DFT results

[SG4] tetragonal Na₂Ag₂Br₃I (P4/mmm, No. 123) (remark: doubtful: the cell and its end members may not have kept one structure): energy of mixing from Na4Br3I and Ag4Br3I in the Pm-3m structure = 29.84 meV/atom